Simulation summary

Task: estimate the harmonic transition-state theory on optB88-vdW//rev-vdW-DF2 result for the reaction H2* + Cl* → HCl* + H* on Si-terminated PtSi(011) (axes b < a < c) precovered with 6.3 Cl per nm² (surface cell area 1.58 nm²) (remark: the same calculation in rev-vdW-DF2 missed its lab check on clean surfaces' barriers; the layer rearranges into a higher form than its reference, and a lower one may exist).
Answer: log10 k_fwd (s⁻¹ per site, unit coverages) at 200 °C 0.2, log10 k_fwd (s⁻¹ per site, unit coverages) at 300 °C 1.7 and log10 k_fwd (s⁻¹ per site, unit coverages) at 400 °C 2.8

Q: What does DFT (r2SCAN) give for a Zn atom (bonded to 4 O at 1.90 to 2.10 Å) in amorphous oxide with a metal composition of In:Ga:Zn = 2:1:3 (quenched structure 3, no defects) (remark: such values missed their lab check; a learned potential made the glass)?
A: The ⁶⁷Zn quadrupolar coupling constant C_Q is 30.4 MHz and the EFG asymmetry parameter η is 0.25.

Q: What does ωB97M-V//r2SCAN+rVV10 give for SiMe3(NMe2) adsorbed on AlN(10-10), with one F on each top Al and one H on each top N (undissociated, 1.08 molecules/nm²) (remark: not checked against measurements)?
A: The E_ads (negative for stable adsorption) is -0.69 eV.

Task: estimate the DFT (r2SCAN) result for an added oxygen atom in amorphous Ir45Ta55 (one cell, deepest site, nearby atoms: Ta (2.10, 2.12, 2.16, 2.23, 2.50 Å), ZPE omitted) (remark: not checked against measurements; the glass itself settled at a site, which makes this unsure; a most stable site has a host atom moved to another place, and a lower one may have been missed; a learned potential made the glass).
Answer: incorporation energy per atom at the most stable site (triplet O2 gas reference) -4.25 eV

Task: estimate the r2SCAN+rVV10 result for a 5-layer stack of InSe in AbbA BccB AbbA CaaC AbbA stacking (sites lettered from the bottom, anions in capitals).
Answer: interplanar spacing across the van der Waals gap between layers 1 and 2 from the bottom 3.122 Å, interplanar spacing across the van der Waals gap between layers 2 and 3 from the bottom 3.113 Å, interplanar spacing across the van der Waals gap between layers 3 and 4 from the bottom 3.114 Å and interplanar spacing across the van der Waals gap between layers 4 and 5 from the bottom 3.125 Å

Q: What does r2SCAN+rVV10 give for a surface Hf atom (bonded to 6 O, and to F of the adsorbate; 4.0 Å below the adsorbate-free surface's top heavy atom) beside reacted ClF3 (split into ClF2 (on Hf) and F (on Hf)) on a-HfO2 (6.7 F/nm²) (adsorption density 0.84 nm⁻²) (remark: one small patch, and a learned potential made the glass; the surface is metastable, as it has a lower form; other products may be lower)?
A: The shortest Hf-O bond distance is 2.02 Å, the largest bonded Hf–O distance is 2.21 Å and the Hf–F bond length to the adsorbate is 2.54 Å.

Q: What does rev-vdW-DF2//r2SCAN+rVV10 give for the etch step COF2(g) → COF (on 1 O and 1 Ti) + F (on 1 Ti) (COF2 breaking its C-F bond) on bare anatase TiO2(001) (1.28 nm² surface cell) (remark: not checked against measurements; the surface is metastable, as it has a lower form)?
A: The reaction energy from the separated reactants to the product is -2.62 eV.

Q: What does rev-vdW-DF2 give for the reaction SiH3CH3* → SiH2CH3* + H* on Si-terminated tetragonal MoSi2(112) precovered with 3.6 (Cp) per nm² (1.65 nm² cell) (remark: not checked against measurements; the layer rearranges into a higher form than its reference, and a lower one may exist; the search may have missed a lower arrangement of the layer)?
A: The reaction energy with each species adsorbed separately is 0.00 eV.

Q: What does hybrid DFT (HSE06) give for near-interfacial Si-site C in the SiO2/4H-SiC(11-20) system (2.1 Å into the amorphous SiO2 from interface 2, at a site bonded to 4 O, Fermi level at the VBM of 4H-SiC, against graphite and Si) (remark: one site in one model; not checked against measurements)?
A: The E_form(q = +1) is 6.12 eV and the E_form(q = 0) is 7.19 eV.

Task: estimate the DFT (r2SCAN) result for an O atom (bonded to 3 In at 2.10 to 2.11 Å) in amorphous In2O3 (quenched structure 7, no defects) (remark: such values missed their lab check; a learned potential made the glass).
Answer: electric quadrupole coupling constant C_Q of the O-17 nucleus 4.30 MHz and EFG asymmetry parameter η 0.41

Task: estimate the r2SCAN+rVV10 result for the etch step *GaF3 + *O + HF(g) + H2O(g) → *GaF3-F + *O-H + H2O(g) (HF splitting its H-F bond over GaF3 and O, with H2O as the proton's relay) on fluorinated β-Ga2O3(010) with 2.9 terminal F and 8.7 μ-F per nm² (1.37 nm² surface cell) (remark: the saddle covers only a later part of the step; the surface is metastable, as it has a lower form).
Answer: theoretical thin-slab band gap including surface states at the transition state 3.32 eV

Q: What does HSEsol give for an interstitial Li atom paired with Mg replacing Si in quartz (silica) (P3_221) (most favourable atomic arrangement for each defect charge) (remark: the spin is unsure; not checked against measurements)?
A: The (+1/0) CTL above the VBM is 1.08 eV, the d(ET − EV)/dp, +1/0 level is 32 meV/GPa and the pressure derivative of the (+1/0) level depth below the conduction-band minimum is 72 meV/GPa.

Task: estimate the PBEsol on HSE06 geometries result for an interstitial Ir atom in 4H-silicon carbide (4H polytype, charge +2, spin 1/2, about Cs symmetry, nucleus: Si with 4 C at 1.85 to 1.94 Å, 2.68 Å from the atom with the most spin) (remark: this charge is never the stable one; sensitive to the k-mesh).
Answer: Voronoi spin population of the atom 0.009 electrons

Task: estimate the G0W0@ωB97X-D3(BJ)//ωB97X-D3(BJ) result for gaseous SbH2(NEtMe) (name: (ethylmethylamido)dihydridoantimony) (remark: not checked against measurements).
Answer: IE of occupied level 2, numbered from the top with degenerate levels merged 9.5 eV, IE of occupied level 3, numbered from the top with degenerate levels merged 11.6 eV, IE of occupied level 4, numbered from the top with degenerate levels merged 12.0 eV, IE of occupied level 5, numbered from the top with degenerate levels merged 12.6 eV, IE of occupied level 6, numbered from the top with degenerate levels merged 13.2 eV and IE of occupied level 7, numbered from the top with degenerate levels merged 14.0 eV

Q: What does rev-vdW-DF2 give for atomic Si adsorbed on Si-terminated IrSi(011) (axes b < a < c) precovered with 12.7 Si per nm² (1.57 nm² cell) (remark: the surface itself rearranges)?
A: The shortest adsorbate-surface Si-Si bond length is 2.35 Å.

Q: What does rev-vdW-DF2 give for the reaction CCCHCC* → CCHCC* + C* on Al/Cu-terminated θ-CuAl2(101) (remark: the saddle has no imaginary mode on a rigid slab; the barrier may be too low, as DFT didn't follow the whole path)?
A: The breaking C–C bond length in the transition state is 2.45 Å, the net Bader charge of the adsorbate at the transition state is -4.39 e and the ΔZPE‡ (forward) is -0.06 eV.

Task: estimate the DFT (r2SCAN) result for wurtzite GaN with As on 4.17% of the anion sites (stress-free, Ga48N46As2 cell) (remark: not checked against measurements).
Answer: lattice parameter a 3.217 Å and unit-cell edge c 5.238 Å

Task: estimate the ωB97M-V/SMD//B3LYP-D4 result for acidic Zr–N hydrolysis of Zr(OH)3-NH2 (oxidized Zr nitride surface cluster) with H3O⁺(aq) (microsolvated by 3 additional H2O, c(etchant) = 1 mol/L, bond hydrolysis) (remark: this method missed its lab check; the metal has fewer neighbors than in many solids, so may react far more easily than its film; the metal may hold too few waters; ωB97M-V's barriers on metals are below measured ones).
Answer: Gibbs energy of activation at 25 °C taken as the largest increase from the reactants or any preceding minimum 48.9 kJ/mol and log10 of the Eyring rate constant per bond (s⁻¹) at 25 °C and 1 M etchant 4.2

Task: estimate the DFT (PBEsol) result for randomly placed Ge atoms on Al sites in cubic aluminum (Al) (Fm-3m) (5.8 defects per 100 lattice sites).
Answer: typical Ge–Ge NN distance 3.65 Å, typical interatomic distance from germanium to the closest aluminum atom 2.81 Å and typical Al–Al NN distance 2.83 Å

Q: What does ωB97M-V/SMD//B3LYP-D4 give for the second intermediate in the aqueous cleavage of the Sn-O bond of Sn(OH)3-OIn(OH)2(H2O) (a cluster model of an oxide of In, Ga, Zn or Sn, such as IGZO or ITO) by HF with H3O⁺ (3 further explicit waters, etchant at 1 mol/L, its parts already together, a path on which the metal first binds the new group; at this point: with the bond whole and a new group other than water on the metal)?
A: The Wiberg bond index (WBI) for the Sn-O bond to the departing group is 0.18, the IAO-derived charge of the tin center is 1.99 e, the IAO charge on the leaving O is -0.68 e and the WBI of the newly formed Sn–F bond is 0.46.

Task: estimate the r2SCAN+rVV10 result for an antipolar Pbca Hf0.5Zr0.5O2 (100) slab in vacuum (6 cation layers) (bare slab biaxially strained by -1.5%, Hf and Zr on alternating cation planes, indices based on a 10.0 × 5.2 × 5.1 Å unit cell) (remark: not checked against measurements; it may have no barrier to the lower form; only metastable).
Answer: modulus of the in-plane polar displacement uIP (cations relative to anions, slab centre) 0.171 Å and magnitude of the relative cation–anion displacement along the surface normal in the middle of the slab 0.007 Å

Task: estimate the HSE06 ΔSCF on r2SCAN+rVV10 geometries result for a surface Cu atom (bonded to O, and to C of the adsorbate; 0.7 Å below the adsorbate-free surface's top heavy atom) beside reacted SiMe3Cl (split into C3H9Si (on Cu and O) and Cl (on Cu)) on bare Cu2O(111) (coverage 0.81 per nm²) (remark: its lab check passed, but had no case like this; another termination may be more stable; the surface is metastable, as it has a lower form; includes a rearrangement of the slab; other products may be lower; less sure for a transition metal in a compound).
Answer: ΔBE(Cu 2p3/2) vs. the substrate peak 0.46 eV

Q: What does DFT (r2SCAN) give for a Zn atom (with a share of the trapped electrons; neighbours O at 1.91, 2.00 and 2.09 Å; nearest metal In at 2.51 Å; 3.61 Å from the defect) at interstitial H (charge -1; as a hydroxyl; nearest metals Zn at 2.5 Å, In at 2.6 Å, In at 2.8 Å, Zn at 2.8 Å and In at 3.5 Å) in amorphous ternary oxide containing indium and zinc in a mole ratio of 1 to 1 (remark: a learned potential made the glass; it may ionize in a larger cell; metals trap two of the electrons, and in HSE06 such forms are almost never as stable as charge +1; includes a lasting rearrangement of the glass)?
A: The change in s-orbital occupation in the atomic sphere relative to the same atom in the defect-free structure is 0.06.

Task: estimate the DFT (r2SCAN) result for Ba replacing Zr in monoclinic zirconia (μ_tot(q = +2) = 2 μB, μ_tot(q = +1) = 1 μB) (remark: the same atoms are lower as another defect; one charge would lose its carrier to a band; such energies were too low in their lab check).
Answer: classical (Franck-Condon) emission energy for radiative electron capture at charge +2 3.24 eV

Task: estimate the LAK with a full core hole on r2SCAN geometries result for an O atom (neighbours Ga at 1.86 Å (which has 4 O), Ga at 1.89 Å (4 O), Ga at 1.89 Å (4 O)) in amorphous ternary oxide containing gallium and zinc in a mole ratio of 1 to 1 (defect-free, melt-quenched sample 6, broadened by 1 eV, energy scale aligned to the experimental peak of ZnO) (remark: such values missed their lab check; a learned potential made the glass).
Answer: X-ray absorption onset E_onset at the O K edge (0.25 Mb criterion) 533.08 eV, O K-edge XAS intensity-weighted average energy (IWAE, 528–548 eV) 538.79 eV, energy position of peak 1 of 2 in the O K-edge X-ray absorption near-edge structure 535.5 eV and photon energy of O K-edge absorption peak 2 of 2 538.0 eV

Q: What does DFT (r2SCAN) give for the (110) surface of CeO2 (Fm-3m) (fluorite-type structure, 15.4 Å slab, relaxed in the 1×1 cell, cut between atomic planes 1.92 Å apart, with Ce and O outermost on both sides) (remark: may depend on the slab's thickness; may be a surface state)?
A: The ionisation potential (vacuum level minus highest occupied level) is 5.07 eV.

Task: estimate the RPBE on r2SCAN geometries result for Bi at an Ta site in a-Ta75Si25 (unweighted average over sites) (remark: not checked against measurements; a learned potential made the glass; only 1 site gave a value; sites were chosen for an easy hop of the host's atom).
Answer: hopping barrier to a neighbouring vacant Ta site 0.16 eV and ΔQ relative to Ta self-diffusion (ΔEm − Eb, vacancy mechanism, Eb > 0 for attraction) -0.98 eV

Task: estimate the harmonic transition-state theory on rev-vdW-DF2 result for the reaction HI* → H* + I* on Ru(0001) precovered with 2.5 acac per nm² (1.59 nm² cell, acac: acetylacetonate) (remark: this method missed its lab check on clean surfaces' barriers; the layer rearranges into a higher form than its reference, and a lower one may exist; a lower path, on which other bonds change too, may exist; any barrier to entering the layer is left out; the saddle is mainly another motion than the bond's breaking).
Answer: common logarithm of the reaction probability per surface collision from the gas phase at 300 °C, layer blocking not included -2.1

Task: estimate the DFT (PBEsol) result for diffusive transport of Zr in a bulk bcc Mo matrix (remark: the same calculation in r2SCAN missed its lab check).
Answer: migration energy of the substitutional zirconium–molybdenum vacancy complex 1.35 eV

Task: estimate the harmonic transition-state theory on optB88-vdW//rev-vdW-DF2 result for CO2 dissociation to CO + O on Ir(111) with 7.8 preadsorbed CO per nm² (surface cell area 1.03 nm²) (remark: the same calculation in rev-vdW-DF2 missed its lab check on clean surfaces' barriers; the layer rearranges into a higher form than its reference, and a lower one may exist).
Answer: log10(k1/s⁻¹), forward step, T = 200 °C 0.4, log10(k1/s⁻¹), forward step, T = 300 °C 2.3, log10(k1/s⁻¹), forward step, T = 400 °C 3.6, common logarithm of the rate constant of the back reaction in s⁻¹ per site, at 300 °C and unit coverages 4.1 and common logarithm of the reaction probability per surface collision from the gas phase at 300 °C, layer blocking not included -10.2

Task: estimate the rev-vdW-DF2 result for AlH3 on the Al/Ru-terminated (110) surface of RuAl (remark: this method missed its lab check).
Answer: adsorption energy (negative values indicate binding) -3.89 eV and ΔE_form with Al(s) and H2(g) as reference states -2.51 eV

Task: estimate the DFT (r2SCAN) result for Al/Ta-codoped ZrO2 in the antipolar Pbca phase, 6.25 cation% Al and 6.25 cation% Ta (in-plane lattice fixed to the polar phase's (001) plane at +2% biaxial strain, most stable orientation of this phase, one Zr28Al2Ta2O64 special quasirandom structure) (remark: not checked against measurements).
Answer: relative energy ΔE (vs. monoclinic film) 100.7 meV per formula unit